Calculations on Pt4Si3Ge in Pm with GGA-PBEsol yield a density of states within about 0.4 eV of the Fermi level of 0.248 states/eV per atom and an energy of mixing from PtSi and PtGe in the Pnma structure of 4.109 meV/atom.

Calculations on a neutral titanium vacancy in FeB-type titanium monosilicide in #62 (32-atom cell) with r²SCAN yield a density of states within about 0.4 eV of the Fermi level of 0.462 states/eV per atom.

Calculations on neutral sulfur on the platinum site (site 1 of 3) in Pt$_{3}$SSe$_{5}$ in #156 (36-atom cell) with optB88-vdW yield a density of states within about 0.4 eV of the Fermi level of 0.242 states/eV per atom.

Calculations on a neutral zirconium vacancy (site 1 of 2) in Hf$_{2}$Zr$_{3}$N$_{5}$ in #12 (30-atom cell) with GGA-PBEsol yield a density of states within about 0.4 eV of the Fermi level of 0.257 states/eV per atom.

Calculations on MgNiH$_{2}$ in #123 (under +1% of biaxial strain in the (001) plane (on the ordered crystal's own axes)) with vdW-DF-cx yield a density of states within about 0.4 eV of the Fermi level of 0.169 states/eV per atom.

Calculations on a germanium-on-aluminum substitution in RuAl (ruthenium aluminide) in #123 (under -2.4% of biaxial strain in the (001) plane, 1 in 16) with GGA-PBE yield a density of states within about 0.4 eV of the Fermi level of 0.673 states/eV per atom.

Calculations on SrPtAs in #194 with TPSS (remark: doubtful) yield a density of states within about 0.4 eV of the Fermi level of 0.521 states/eV per atom.

Calculations on a substitutional tantalum dopant in Mo (molybdenum) in #229 (12.5% Ta) with r²SCAN (remark: doubtful: differences from other cells or methods may come from unequal k-meshes, smearings or other settings) yield a density of states within about 0.4 eV of the Fermi level of 0.507 states/eV per atom.

With r²SCAN, we obtain for neutral thorium on the platinum site in ThPt$_{2}$ in #227 (24-atom cell) a density of states within about 0.4 eV of the Fermi level of 0.778 states/eV per atom.

With GGA-PBEsol, we obtain for an indium-on-germanium substitution in GeSn$_{7}$ in #215 (1 in 4) a density of states within about 0.4 eV of the Fermi level of 0.146 states/eV per atom.

Calculations on NiIr in #123 with r²SCAN yield a density of states within about 0.4 eV of the Fermi level of 1.268 states/eV per atom.

With r²SCAN, we obtain for an indium-on-tin substitution in Sn$_{2}$CGe in #115 (1 in 16) a density of states within about 0.4 eV of the Fermi level of 0.171 states/eV per atom.

Calculations on a neutral molybdenum vacancy (12-fold site) in Mo$_{5}$As$_{4}$ in #87 (27-atom cell) with LDA yield a density of states within about 0.4 eV of the Fermi level of 0.593 states/eV per atom.

Calculations on a neutral zirconium vacancy in HfZrN in #31 (24-atom cell) with r²SCAN yield a density of states within about 0.4 eV of the Fermi level of 0.511 states/eV per atom.

With revPBE, we obtain for a lanthanum-on-calcium substitution in C15 CaAl$_{2}$ in #227 (25% La) a density of states within about 0.4 eV of the Fermi level of 0.531 states/eV per atom.

With r²SCAN, we obtain for a neutral oxygen vacancy (site 1 of 6) in CuZnO$_{2}$ in #156 (48-atom cell) a density of states within about 0.4 eV of the Fermi level of 0.570 states/eV per atom.

Calculations on MoNiSi in #216 with LDA yield a density of states within about 0.4 eV of the Fermi level of 1.423 states/eV per atom and a largest spin moment on one atom of 0.000 μB.

Calculations on a neutral gallium vacancy (site 3 of 4) in In$_{2}$Ga$_{4}$AsSb$_{5}$ in #6 (24-atom cell) with LDA yield a density of states within about 0.4 eV of the Fermi level of 0.196 states/eV per atom.

With LDA, we obtain for a gallium-on-silicon substitution (next to 3 Co and 6 Ti) in TiCoSi in #157 (1 in 9) a density of states within about 0.4 eV of the Fermi level of 0.748 states/eV per atom.

Calculations on a substitutional magnesium dopant in α-titanium in #194 (2.78% Mg) with r²SCAN yield a density of states within about 0.4 eV of the Fermi level of 1.063 states/eV per atom.

Calculations on neutral zirconium on the hafnium site in Hf$_{6}$ZrInN$_{8}$ in #139 (32-atom cell) with r²SCAN yield a density of states within about 0.4 eV of the Fermi level of 0.291 states/eV per atom.

Calculations on Hf$_{2}$TiC$_{3}$ in #10 with LDA yield a density of states within about 0.4 eV of the Fermi level of 0.152 states/eV per atom.

Calculations on ZrTiNO in R3m with LDA yield a density of states within about 0.4 eV of the Fermi level of 0.412 states/eV per atom.

Calculations on Ti$_{8}$Mn$_{4}$BeOs$_{3}$ in #221 with GGA-PBEsol (remark: doubtful) yield a density of states within about 0.4 eV of the Fermi level of 0.839 states/eV per atom, a spin polarisation near the Fermi level of -15.34 % and a largest spin moment on one atom of 0.465 μB.